* InGaBAlP₄ (space group Pm): PET-MAD-S 1.6 (machine-learned potential) mixing enthalpy with respect to Amm2 InGa₂AlP₄ and Amm2 InB₂AlP₄ 22.89 meV/atom